r2SCAN+D3(BJ)-ATM gives Li2PdF3Cl (space group Amm2) (remark: doubtful) an electron band mass of 0.88 m₀.

MGGAC predicts that ordered In₀.₄Ga₀.₆As₀.₂Sb₀.₈ (space group R3m) has an electron band mass of 0.09 m₀.

LDA gives Li₃Hg₂In₃Te₈ (space group P4̄) an electron band mass of 0.10 m₀.

r²SCAN predicts that In₂Al₃GaAs₄Sb₂ (space group Cm) (remark: doubtful: the gap is so narrow that the bands may be inverted) has an electron band mass of 0.07 m₀.

LDA predicts that ordered Sn₀.₂Si₀.₈C (space group Imm2) has an electron band mass of 0.30 m₀.

r²SCAN predicts that Sc₅Y₃N₈ (space group P4mm) has an electron band mass of 0.24 m₀.

AK13 predicts that ordered In₀.₄Ga₀.₆As₀.₄Sb₀.₆ (space group Imm2) has an electron band mass of 0.03 m₀.

HSE06 gives Mg2Y2Cu2As3P (space group Cm) (remark: doubtful) an electron band mass of 0.50 m₀.

WC predicts that SbTaO₄ (space group I4₁/a) has an electron band mass of 0.84 m₀.

r2SCAN+D3(BJ) predicts that Au2SiSe3 (space group Cmc21) has an electron band mass of 0.35 m₀.

GGA-PBEsol predicts that ordered Mg₀.₅Hg₀.₅S₀.₇₅Se₀.₂₅ (space group R3m) (remark: doubtful: the gap is so narrow that the bands may be inverted) has an electron band mass of 0.06 m₀.

HSE06 predicts that half-Heusler TaCoSn has an electron band mass of 0.85 m₀.

r²SCAN gives BaAu₂SnTe₄ (space group I222) an electron band mass of 0.32 m₀.

r²SCAN predicts that AgAl₂S₃I (space group Cm) has an electron band mass of 0.27 m₀.

GGA-PBEsol gives Sr₄PbTeSe₄ (space group I4/m) an electron band mass of 0.41 m₀.

TASK predicts that ordered BaYAgS₂Te₀.₅Se₀.₅ (space group Amm2) has an electron band mass of 0.80 m₀.

GGA-PBEsol gives Ca2C3 (space group Pnnm) an electron band mass of 0.70 m₀.

TASK gives MgCuP (space group F4̄3m) an electron band mass of 0.40 m₀.

r²SCAN gives ordered CsSr₀.₅Ca₀.₅Br₃ (space group Fm3̄m) an electron band mass of 0.36 m₀.

GGA-PBEsol gives Ti₄NiPt₃Ge₄ (space group P4̄3m) an electron band mass of 1.23 m₀.

r2SCAN+rVV10 gives Ti4Ni4In2SbAs (space group I-4) (remark: doubtful) an electron band mass of 0.68 m₀.

PBEsol+D3 gives Na2CdGeSe4 (space group I-42m) an electron band mass of 0.41 m₀.

AM05 predicts that BaPb2O3 (space group Immm) has an electron band mass of 0.27 m₀.

HSE06 predicts that Al6PAs2Sb3 (space group P3m1) has an electron band mass of 0.17 m₀.

r²SCAN gives Sc6ZnGeN8 (space group P-42m) an electron band mass of 0.45 m₀.

LDA gives Be₄Se₃O (space group P4̄3m) an electron band mass of 0.43 m₀.

GGA-PBEsol gives RbICl₂ (space group R3̄m) an electron band mass of 0.89 m₀.

GGA-PBEsol gives Ca₂ZnH₃O₃F₃ (space group Cm) an electron band mass of 0.55 m₀.

HSE06 gives Hg2Zn3S2Se3 (space group R3m) an electron band mass of 0.10 m₀.

r²SCAN predicts that Ba₂SiS₄ (space group Ama2) has an electron band mass of 0.89 m₀.

BEEF-vdW predicts that Cd4SnS5 (space group Imm2) has an electron band mass of 0.73 m₀.

r2SCAN+D3(BJ) gives CsRbNa2Se2 (space group P4mm) an electron band mass of 0.27 m₀.